First-principles data

alpha-quartz SiO2 [P3221], Y on Si's site, charge 0, spin 1/2, about C1 symmetry, nucleus: O with 1 Si at 1.58 Å and 1 Y at 2.07 Å, 2.83 Å from the atom with the most spin by hybrid DFT (HSE06) -> net p spin on the atom (in its PAW sphere) 0.023 electrons